Computed values

Calculations on monoclinic CoC14N2H18O5 [Pm, no. 6] with LDA yield a largest on-site spin moment of 2.496 μ_B.
With rVV10, we obtain for Cr4MoWS4Se8 [Cm] (remark: doubtful: the cells may be in different spin or electronic states, so their differences needn't come from the stated change) a ΔE_mix vs. P3m1 Cr2MoS2Se4 and P3m1 Cr2WS2Se4 of -2.325 meV atom⁻¹.
Calculations on MgYCo3Cu [R3m] with SevenNet-l3i5 (machine-learned potential) yield a Hill shear modulus of 42.92 GPa, a polycrystalline Young's modulus (Hill) of 113.9 GPa, a highest Γ-point phonon frequency of the simulation cell of 286.9 cm-1, a ΔE_mix vs. F-43m MgYCu4 and F-43m MgYCo4 of 13.28 meV atom⁻¹, a Poisson's ratio (Hill) of 0.327 and a polycrystalline longitudinal elastic wave velocity v_l of 4.988 km s⁻¹.
With HSE06, we obtain for a Ni dopant on a Zn site in tetragonal Ir3ZnGa2 [P4/mmm, no. 123] (1 out of 4) a ΔE_sub of 0.63 eV.
Calculations on the (11-20) surface of Cd4SnS3Te2 [R3m] (8.3 Å film) with HSE06 yield a theoretical band gap of 2.02 eV.
Calculations on the (010) surface of Fe2Hf3Si4 [C2/m] (3.9 Å film) with HSE06 yield a net magnetic moment μ of 0.45 μ_B/atom.
With HSEsol, we obtain for a Ni dopant on a Co site in a sheet of AuCoF6 (1 out of 4) an electron affinity (EA) of 6.91 eV.
Calculations on a (100)-oriented tetragonal BaMg2AgSi surface [I4mm, no. 107] (slab thickness = 6.8 Å) with GGA-PBEsol yield a theoretical band gap of 0.00 eV.
With GGA-PBEsol, we obtain for a (100)-oriented tetragonal Y2Pt2In surface [P4/mbm, no. 127] (slab thickness = 7.7 Å) a work function of 3.33 eV.
With sX-LDA, we obtain for a (11-20)-oriented rhombohedral BaSrBiAt surface [R3m, no. 160] (slab thickness = 7.5 Å) an electron affinity (EA) of 3.11 eV.
With r²SCAN, we obtain for a neutral Ba self-interstitial in trigonal BaScV2O8 [P-3m1, no. 164] (36-atom supercell) a density of states within about 0.4 eV of the Fermi energy of 0.474 states/eV per atom, a spin polarization P close to the Fermi level of -18.29 %, a total magnetic moment per cell of 0.957 μ_B and a largest on-site spin moment of 0.103 μ_B.
Calculations on a Ge dopant on a Ga site in hexagonal ScGaAl [P-6m2, no. 187] (1 out of 12) with HSE06 yield a density of states within about 0.4 eV of the Fermi energy of 0.293 states/eV per atom.
Calculations on Au6Zn8Ga [R-3] with r2SCAN+SOC yield a density of states within about 0.4 eV of the Fermi energy of 0.249 states/eV per atom.
Calculations on tetragonal Mg4Au5Al [P4/mmm, no. 123] with HSE06 (remark: doubtful: it includes the strain energy of another functional's geometry) yield a ΔH_f of -0.54 eV per atom.
Calculations on orthorhombic MnFeB2 [Amm2, no. 38] with r²SCAN yield a density of states within about 0.4 eV of the Fermi energy of 0.348 states/eV per atom, a spin polarization P close to the Fermi level of -14.72 % and a largest on-site spin moment of 2.565 μ_B.
With vdW-DF-cx, we obtain for a (10-10)-oriented hexagonal MnCuGa surface [P-62m, no. 189] (slab thickness = 20.1 Å) a work function of 4.29 eV.